DFT results

Q: What does HSE06 ΔSCF on r²SCAN+rVV10 geometries give for a C atom (in CHCl2HfO2; bonded to H and 2 O) of the adsorbed product of the step O-HfCl3* + HCOOH → O-HfCl2(O2CH)* + HCl (earlier: HfCl4 binds at O-H and loses Cl as HCl) on (101) surface of α-cristobalite SiO2 with a single-silanol density of 4.9 nm⁻² (coverage 0.61 per nm²) (remark: not checked against measurements; the product may have lower forms; less sure, as electrons probably drifted into a level that the hole pulls down)?
A: The C 1s XPS peak shift on the binding-energy scale (zero at C bonded to H and 2 O in gas-phase HCOOH) is -0.51 eV.